Computed values

non-crystalline zirconium-tantalum-boron-nitrogen (50 at.% Zr, 10 at.% Ta, 5 at.% B and 35 at.% N) by r2SCAN (remark: a learned potential made the glass; some cells are partly ordered; not converged) -> Seebeck coefficient at 300 K 1.3 μV K⁻¹
amorphous tungsten-yttrium (69 at.% W and 31 at.% Y) by r2SCAN (remark: a learned potential made the glass; not converged) -> Seebeck coefficient at 300 K 2.3 μV K⁻¹
amorphous Cu74Y26 by r2SCAN (remark: a learned potential made the glass; not converged) -> Seebeck coefficient at 300 K 0.6 μV K⁻¹
a-Ca₇Ti₂La by r2SCAN (remark: a learned potential made the glass; the alloy has partly unmixed; some cells are partly ordered; not converged) -> Seebeck coefficient at 300 K 3.0 μV K⁻¹